ordered Mg₀.₇₅Zn₀.₂₅O (space group P4/mmm) was studied in optB86b-vdW, where its calculated energy band gap equals 2.64 eV. Within LAK, IrRh (space group Pmmm) is found to have a calculated energy band gap of 0.00 eV. WNbO4 (space group Cmmm) (+4.5% biaxial strain in the (001) plane) was studied in DFT (r2SCAN), where its calculated energy band gap equals 0.00 eV. Within PBE+D3(BJ), GaAl₃As₃Sb (space group Cm) (+3% shear strain between [001] and [010]) is found to have a calculated energy band gap of 0.85 eV.